Simulation summary

Q: What does PBEsol give for Si: the Si(001) surface with 1 C, 2 Si and 2 H added, structure 643c9d?
A: The energy change from the start is 0.06 eV.